* PtAuBi2 (R-3m), (11-20) surface, 4.0 Å film: PET-OMAD-S (machine-learned potential) surface energy 0.65 J/m²
* Zr5NO2 (C2/c), (100) surface, 10.1 Å film: HSE06 (remark: doubtful: it includes the strain energy of another functional's geometry) surface energy 2.32 J/m²